Computed values

GaN₂Y [P3m1, #156], (112̄0)-oriented surface, thickness t = 7.0 Å by rSCAN → EA 2.10 eV
Ba4PtP [C2/c], (001) surface, 9.5 Å film by HSE06 hybrid DFT → work function φ 2.30 eV
Li3NbO4 [C2/m] by DFT (PBEsol) → a-axis length 9.773 Å, b-axis length 3.033 Å, c lattice constant 5.086 Å, density 4.007 g cm⁻³, average nearest-neighbor distance 1.985 Å, mean Nb–neighbor distance (6 nearest neighbors) 1.993 Å
AsTe2 [P-3m1], (10-10) surface, 14.3 Å film by DFT (PBEsol) → work function φ 4.59 eV
Ba₃In₈Pt₄Sr [Cm, #8] by r2SCAN meta-GGA (remark: doubtful: it includes the strain energy of another functional's geometry) → energy of mixing ΔE_mix (reference states: BaPtIn₂ and SrPtIn₂, both in space group Cmcm) 5.181 meV/atom
FrNaH2 [P4/nmm], (100) surface, 4.5 Å film by HSE06 hybrid DFT → E_surf 0.18 J/m^2
BiSe₆Sn₅ [C2/m, #12], Sn-site Al (site 3 of 3), 1 out of 20 by HSE06 hybrid DFT (remark: doubtful: the cells may differ in a second way, such as a distortion that only some of them made, so their differences needn't come from the stated change) → N(E) within ~0.4 eV of EF 0.189 states/eV per atom
O₂SrTl₂ [R3̄m, #166], 2D sheet, N = 2 layers by DFT-LDA → EA 3.43 eV
Cu₉Mg₂Sc [C2/m, #12], neutral vacancy on the Mg sublattice, 36-atom host supercell by r2SCAN meta-GGA → N(E) within ~0.4 eV of EF 0.435 states/eV per atom
Cu₂Ga₃Zr₂ [P2₁/m, #11], neutral Cu-on-Ga antisite (3-fold site), 28-atom simulation cell, with respect to the elemental phases by optB88-vdW (remark: doubtful: it includes the strain energy of another functional's geometry) → energy of formation 1.06 eV
CuGa₅ [I4/mcm, #140], Cu-site Ni, 1 out of 4 by r2SCAN meta-GGA → a-axis length 6.344 Å, c lattice constant 9.808 Å, mean distance between the dopant and its 10 nearest neighbours 2.568 Å, lattice volume change on a per-atom basis -1.397 %
SnPtGe [F-43m], (110) surface, 6.6 Å film by r2SCAN meta-GGA → work function φ 4.58 eV